Simulation summary

Within MS0, La7YHf6 (Amm2) is found to have a density of states within about 0.4 eV of the Fermi energy of 1.266 states/eV per atom and an Y4Hf3–La4Hf3 mixing energy (I4/mmm endmembers as reference) of -0.813 meV/atom.

A neutral V_Zr center (site 2 of 3) in ZrTaC2 (P3m1) (36-atom host supercell) was studied in r²SCAN+SOC, where its density of states within about 0.4 eV of the Fermi energy equals 0.262 states/eV per atom.

A neutral Au interstitial in Sr2Pd3AuGa4 (P-4m2) (30-atom cell) was studied in HSE, where its density of states within about 0.4 eV of the Fermi energy equals 0.389 states/eV per atom.

Within GGA-PBEsol, a Sn_Pt center in Pt3In7 (Im-3m) (on 1 of 12 sublattice sites) is found to have a density of states within about 0.4 eV of the Fermi energy of 0.256 states/eV per atom.

Within BEEF-vdW, RuOs2Pd4 (C2/m) is found to have a density of states within about 0.4 eV of the Fermi energy of 1.142 states/eV per atom and an Os3Pd4–Ru3Pd4 mixing energy (C2/m endmembers as reference) of -3.606 meV/atom.

Within HSEsol, a Sn_Si center in Pd4Si (Fdd2) (on 1 of 6 sublattice sites) is found to have a density of states within about 0.4 eV of the Fermi energy of 0.328 states/eV per atom.

Sc4PdPt17Bi2 (I4mm) was studied in r²SCAN, where its density of states within about 0.4 eV of the Fermi energy equals 0.489 states/eV per atom.

Within GGA-PBEsol, a neutral Ga_Pt center (site 1 of 4) in Ca2Pt7GaP3 (I-4m2) (26-atom host supercell) is found to have a density of states within about 0.4 eV of the Fermi energy of 0.374 states/eV per atom.

Within LAK, a neutral V_B center in Zr2MoB6 (P6/mmm) (27-atom host supercell) is found to have a density of states within about 0.4 eV of the Fermi energy of 0.272 states/eV per atom.

Within DFT-LDA, Ca5MgGa2 (Fmmm) is found to have a density of states within about 0.4 eV of the Fermi energy of 0.932 states/eV per atom.

Within r²SCAN+SOC, a neutral V_Nb center in Sr3Nb4O12 (Im-3) (38-atom host supercell) is found to have a density of states within about 0.4 eV of the Fermi energy of 0.243 states/eV per atom.

Sr3MgIn (C2/c) was studied in r²SCAN, where its density of states within about 0.4 eV of the Fermi energy equals 0.689 states/eV per atom.